Formula & Space group & Case & Theory & Remark & Result \\
\hline
magnesium oxide (MgO) & Fm-3m & Li_{Mg}–B_{Mg} pair, charge +1, spin 1/2, about Cs symmetry, nucleus: B with 3 O at 1.39 to 1.42 Å, 2 Mg at 2.41 Å and 1 Li at 2.44 Å, part of the defect, 2.79 Å from the atom with the most spin & r2SCAN on HSE06 geometries & HSE06, which gave the structure, may spread the hole too far & quadrupole coupling eQVzz/h of ¹¹B 3.45 MHz; net spin on the atom (in its Voronoi cell) -0.002 electrons \\
SiH3Cl* → SiH2Cl* + H* on Si-terminated C54-TiSi2(111) with preadsorbed CH3 at 10.3 nm⁻² & - & 1.36 nm² cell & r2SCAN+rVV10//rev-vdW-DF2 & the same calculation in rev-vdW-DF2 missed its lab check on clean surfaces' barriers; the layer has a lower arrangement that the search missed; the surface itself rearranges; counts from the reactant's rearranged layer; the top may be too high, as its layer is in a higher form than the reactant's; may include a further rebuilding of the surface; the barrier may be too low, as DFT didn't follow the whole path & energy of the transition state relative to the gas-phase reactant 1.67 eV \\
near-interface O vacancy in a-SiO2/β-Ga2O3(-201) & - & 5.1 Å into the amorphous SiO2 from interface 1, total charge 0, reaction: Si-Si + H2 → Si-H + H-Si & r2SCAN + transition-state theory with a kT/h prefactor & one path at one site in one model; the reactants have a lower arrangement; not checked against measurements & log10 of the zero-point-corrected forward rate per second (at 125 °C) -9.0; log10 of the zero-point-corrected forward rate per second (at 400 °C) 0.2 \\
reaction RuCp2* → Ru(cyclo[CCHCHCHCH])(Cp)* + H* on Al-terminated RuAl(100) precovered with 16.1 H per nm² & - & 1.61 nm² cell & RPBE//rev-vdW-DF2 & the barrier may be too high, as the path starts above the reactants' lowest state; the barrier may be too low, as DFT didn't follow the whole path; it binds differently on the clean surface & energy of the transition state less that on the clean surface, both relative to the gas -0.98 eV \\
tantalum silicide (Ta2Si) & I4/mcm & free-standing [001] NW (diameter 0.49 nm), 6 atoms per repeat, as Ta4Si2, 300 K, current along the wire & PBEsol + non-self-consistent spin-orbit coupling on rescaled r2SCAN geometries & not checked against measurements; very sensitive to the Fermi level; run without spin, though it may be magnetic & ballistic conductance (Fermi level shifted by -0.2 eV) 2.70 G₀; ballistic conductance (Fermi level shifted by -0.1 eV) 2.05 G₀; ballistic conductance (Fermi level shifted by +0.1 eV) 1.58 G₀; ballistic conductance (Fermi level shifted by +0.2 eV) 2.35 G₀ \\
CH3OH adsorbed on the MeCp-precovered Ir(211) surface (1.6 MeCp/nm²) & - & 1.82 nm² cell & RPBE//rev-vdW-DF2 & the same calculation in rev-vdW-DF2 missed its lab check on clean surfaces; the clean surface's cell may differ in width & change in adsorption energy from the clean surface (positive if weaker) 0.20 eV \\
the second transition state in the aqueous cleavage of the Si-C bond of SiF3-CH2Si(OH)3 (a cluster model of SiC or SiCO) by acid hydrolysis with H3O⁺ & - & 3 further explicit waters, etchant at 1 mol/L, associative path; at this point: Si-C breaks and H transfer & ωB97M-V/SMD//B3LYP-D4 & - & Si-C Wiberg bond order (bond to the leaving group) 0.44; intrinsic atomic orbital charge on the central Si 2.00 e; intrinsic atomic orbital charge on the leaving C -1.14 e \\
monoclinic ZrO2 & P21/c & N on O's site next to Ta on Zr's site, in its lowest form at each charge & HSE06 & the pair may not be bound; its two charges lie on unlike sites or axes; not checked against measurements & transition level above valence band (+3/0) 1.59 eV; pressure coefficient of the transition level's height above the valence band (+3/0) -7 meV/GPa; pressure coefficient of the transition level's depth below the conduction band (+3/0) 3 meV/GPa \\
amorphous In-Zn-O with In:Zn = 1:1 & - & O atom (neighbours Zn at 1.93 Å (which has 4 O), In at 2.06 Å (5 O), In at 2.19 Å (6 O), In at 2.52 Å (5 O)), defect-free, quenched sample 6, rearranged to a lower form, 1 eV broadening, energy scale calibrated to ZnO's measured peak & r2SCAN with a full core hole & such values missed their lab check; a learned potential made the glass & onset of the O K-edge absorption (where the cross-section reaches 0.25 Mb) 530.87 eV; centroid of the O K-edge absorption (over 528 to 548 eV) 538.31 eV; peak energy of the O K-edge absorption (1st of 3 peaks) 532.5 eV; peak energy of the O K-edge absorption (2nd of 3 peaks) 534.1 eV; peak energy of the O K-edge absorption (3rd of 3 peaks) 538.8 eV \\
ferroelectric o-phase (Pca21) ZrO2 (001) layer between two grounded O-terminated IrO2 (100) contacts & - & 8 cation planes thick, rutile IrO2 strained to fit the film, single domain, polarization counted from cubic fluorite, polarized from bottom to top, with one O moved from the film's outermost layer into the electrode at the top interface, one per 80 Å², neutral cell, planes counted from the interface that the polarization points away from & r2SCAN+rVV10 & not checked against measurements; an electrode reconstructed; the film didn't stay uniform, so its phase and any polarization are only the starting ones & density of states at the Fermi level in cation plane 7 0.0020 per eV per cation; density of states at the Fermi level in cation plane 8 0.036 per eV per cation \\
GaN(0001):OH/H2O (3:1 over the surface Ga atoms) & - & reaction O-H* + TiCl4 → O-TiCl3* + HCl (first ligand exchange), 1.05 nm² cell & ωB97M-V//r2SCAN+rVV10 & r2SCAN+rVV10 missed its lab check on barriers; a higher saddle may lie on the way; other bonds change too; the polar slab has an unscreened field; the saddle may be that of another motion & activation barrier (from the adsorbed state) 1.39 eV; transition-state energy (relative to the separated reactants) -0.05 eV; reverse barrier (largest rise from a minimum to a saddle) 1.61 eV; overall barrier (largest rise from any state to a later one, desorption included) 1.39 eV \\
LiNbO3-type LiTaO3 & - & point defect P_{Ta} & HSE06 & the carriers may be the host's own; a charge may not be stable & highest stable charge 4 e \\